Compound & System & Method & Remark & Adsorption energy (negative if bound) [eV] \\
\hline
MeNH2 adsorbed on α-cristobalite SiO2(101) with 2.4 OSiMe3 and 2.4 OH per nm² & coverage 0.61 × 10¹⁴ cm⁻², molecular state & ωB97M-V//r2SCAN+rVV10 & not checked against measurements; distant slab atoms move, so it may depend on the cell's size; one of several forms of this termination & -0.77 \\